Q: What does TASK give for V_O defect in the interface region of a-La2O3 on a-HfO2 (z = 3.2 Å into a-HfO2 (z = 0 at interface 1), bonding neighbors: 4 Hf) (remark: one site in one model; a metastable level in HSE06; the glass itself may hold the carrier; the defect moves or rebonds away from this site; not converged with the cell's size; a lower structure may be missing; the same calculation in HSE06 missed its lab check)?
A: The defect level (+2/+1) above E_V of a-La2O3 is 3.95 eV.

Q: What does DFT (r2SCAN) give for an O vacancy with added N near the interface of amorphous La2O3 on amorphous SiO2 (1.8 Å into the amorphous La2O3 from interface 1) (remark: one site in one model; a metastable level in HSE06; the same calculation in HSE06 missed its lab check)?
A: The defect level (0/-1) above E_V of a-La2O3 is 1.33 eV.